Simulation summary

monoclinic ZrO₂ (P2₁/c), defect pair of a Cl atom occupying an O lattice site and an Y atom occupying a Zr lattice site, charge -1, spin 1/2, on the O site with 3 Zr at a mean 2.09 Å, about C1 symmetry, nucleus: Zr with 7 O at 2.06 to 2.29 Å, 3.11 Å from the atom with the most spin by PBEsol on HSE06 geometries → Voronoi spin population of the atom 0.166 electrons
C-type Y₂O₃, defect pair of a Ca atom occupying an Y lattice site and a Zr atom occupying an Y lattice site, charge -1, spin 1/2, on the Y site with 6 O at a mean 2.28 Å and the Y site with 6 O at a mean 2.28 Å, about C1 symmetry, nucleus: Zr with 6 O at 2.14 to 2.29 Å, part of the defect and with the most spin by PBEsol on HSE06 geometries → Voronoi spin population of the atom 0.203 electrons
monoclinic HfO2 (P21/c), In on Hf's site next to interstitial H, charge -1, spin 1/2, about C1 symmetry, nucleus: Hf with 7 O at 2.07 to 2.25 Å, 3.2 Å from the atom with the most spin by DD-PBE0 on HSE06 geometries (remark: this charge is never the stable one) → Voronoi spin population of the atom 0.159 electrons
zinc-blende SiGe, Ag atom occupying a Si lattice site, an ordered alloy, charge -2, spin 1/2, about C1 symmetry, nucleus: Ge with 3 Si at 2.36 to 2.40 Å and 1 Ag at 2.46 Å, 3.93 Å from the atom with the most spin by PBEsol on HSE06 geometries → Voronoi spin population of the atom 0.082 electrons
AlN, Cr atom occupying an Al lattice site, charge +1, spin 1, about C3v symmetry, nucleus: Cr with 4 N at 1.86 to 1.89 Å, part of the defect and with the most spin by HSE06 hybrid DFT → Voronoi spin population of the atom 2.002 electrons, spin-up minus spin-down s occupation in the atom's PAW sphere 0.020 electrons, p-orbital spin population in the atom's PAW sphere 0.002 electrons, d-projected spin magnetization within the atom's PAW sphere 1.985 electrons
Ge, defect pair of a substitutional Sn impurity and H in an interstitial position, at the measured lattice, charge 0, spin 1/2, about C3v symmetry, nucleus: Sn with 4 Ge at 2.60 to 2.84 Å, part of the defect and with the most spin by HSE06 hybrid DFT (remark: this charge is never the stable one; sensitive to the k-mesh) → Voronoi spin population of the atom 0.270 electrons, spin-up minus spin-down s occupation in the atom's PAW sphere 0.049 electrons, p-orbital spin population in the atom's PAW sphere 0.146 electrons
rutile GeO2 (P42/mnm), Cu on Ge's site, charge +1, spin 2, about C2v symmetry, nucleus: Cu with 6 O at 1.90 to 1.98 Å, part of the defect and with the most spin by DD-PBE0 on HSE06 geometries → Voronoi spin population of the atom 1.120 electrons
4H-SiC (P6₃mc), Mo in an interstitial position, 4H polytype, charge +3, spin 3/2, about C3v symmetry, nucleus: Mo with 6 C at 2.11 to 2.32 Å and 6 Si at 2.27 to 2.56 Å, part of the defect and with the most spin by HSE06 hybrid DFT (remark: the ground state is unsure) → Voronoi spin population of the atom 1.543 electrons, spin-up minus spin-down s occupation in the atom's PAW sphere 0.007 electrons, p-orbital spin population in the atom's PAW sphere 0.001 electrons, d-projected spin magnetization within the atom's PAW sphere 1.387 electrons, f component of the site's PAW-sphere spin magnetisation 0.003 electrons
Si, defect pair of a substitutional Au impurity and a substitutional Bi impurity, charge +1, spin 3/2, about C3v symmetry, nucleus: Si with 4 Si at 2.34 to 2.36 Å, 3.91 Å from the atom with the most spin, mean of 6 alike by PBEsol on HSE06 geometries (remark: the ground state is unsure; not a gapped ground state in this method) → Voronoi spin population of the atom 0.041 electrons
hexagonal La2O3 (P-3m1), Al on La's site next to interstitial H, charge 0, spin 1/2, about C1 symmetry, nucleus: La with 7 O at 2.33 to 2.75 Å, 3.86 Å from the atom with the most spin by HSE06 hybrid DFT (remark: this charge is never the stable one; the cell is far too small for this state) → Voronoi spin population of the atom 0.005 electrons, d-projected spin magnetization within the atom's PAW sphere 0.003 electrons, f component of the site's PAW-sphere spin magnetisation 0.002 electrons
zinc-blende GaAs (F-43m), interstitial Co, charge +1, spin 1, about Td symmetry, nucleus: Co with 4 Ga at 2.57 Å and 6 As at 2.83 Å, part of the defect and with the most spin by DD-PBE0 on HSE06 geometries → Voronoi spin population of the atom 1.785 electrons
HfZrO₄ (Pc), Fe atom occupying a Hf lattice site, polar orthorhombic phase, Hf and Zr in alternate (001) planes, charge +1, spin 5/2, about C1 symmetry, nucleus: Zr with 7 O at 2.03 to 2.25 Å, 3.31 Å from the atom with the most spin by DD-PBE0 on HSE06 geometries (remark: a lower, rearranged state exists) → Voronoi spin population of the atom 0.003 electrons
ZrSiO4 (I41/amd), vacancy of O next to interstitial H, charge -2, spin 1/2, about C1 symmetry, nucleus: O with 1 Si at 1.72 Å and 2 Zr at 2.11 to 2.23 Å, 3.81 Å from the atom with the most spin by r²SCAN on HSE06 geometries → Voronoi spin population of the atom 0.015 electrons
rutile SnO₂, defect pair of an In atom occupying a Sn lattice site and H in an interstitial position, charge +1, spin 1/2, about C1 symmetry, nucleus: Sn with 6 O at 2.04 to 2.09 Å, 4.78 Å from the atom with the most spin by PBEsol on HSE06 geometries → Voronoi spin population of the atom -0.001 electrons
C (Fd-3m), substitutional Cd impurity, charge -1, spin 1/2, about C3v symmetry, nucleus: C with 4 C at 1.52 to 1.54 Å, 3.67 Å from the atom with the most spin, mean of 3 alike by r²SCAN on HSE06 geometries → Voronoi spin population of the atom 0.009 electrons
InP, defect pair of a Se atom occupying a P lattice site and the P vacancy, charge +1, spin 1/2, about C1 symmetry, nucleus: P with 4 In at 2.54 to 2.57 Å, 6.46 Å from the atom with the most spin by DD-PBE0 on HSE06 geometries (remark: this charge is never the stable one) → Voronoi spin population of the atom 0.060 electrons